Simulation summary

transition-state theory with Eckart tunneling on PBE0-D3(BJ)//ωB97X-D3(BJ) run on gas-phase silylation Mo((CH3)3CN)2(N(CH3)2)2 + Si2H6 → Mo((CH3)3CN)2(N(CH3)2)(SiH3) + SiH3N(CH3)2 (remark: not checked against measurements) finished: log10 of the rate constant in cm³ molecule⁻¹ s⁻¹ (100 °C, high-pressure limit) = -26.6, log10 of the rate constant in cm³ molecule⁻¹ s⁻¹ (200 °C, high-pressure limit) = -24.6, log10 of the rate constant in cm³ molecule⁻¹ s⁻¹ (300 °C, high-pressure limit) = -23.3, log10 of the rate constant in cm³ molecule⁻¹ s⁻¹ (400 °C, high-pressure limit) = -22.3
transition-state theory with Eckart tunneling on r2SCAN-D4//ωB97X-D3(BJ) run on gas-phase ligand-exchange reaction TiBr₄ + Al(C₂H₅)₃ → Ti(C₂H₅)Br₃ + Al(C₂H₅)₂Br (remark: not checked against measurements; overstated, as the saddle lies below the reactants) finished: log10 of the rate constant in cm³ molecule⁻¹ s⁻¹ (100 °C, high-pressure limit) = -15.3, log10 of the rate constant in cm³ molecule⁻¹ s⁻¹ (200 °C, high-pressure limit) = -15.3, log10 of the rate constant in cm³ molecule⁻¹ s⁻¹ (300 °C, high-pressure limit) = -15.3, log10 of the rate constant in cm³ molecule⁻¹ s⁻¹ (400 °C, high-pressure limit) = -15.3